ScInGaAl3P6 [P3] by DFT (r2SCAN) -> mean electronic relative permittivity 8.294, long-wavelength refractive index (mean over directions) 2.880, birefringence (extraordinary less ordinary index) 0.035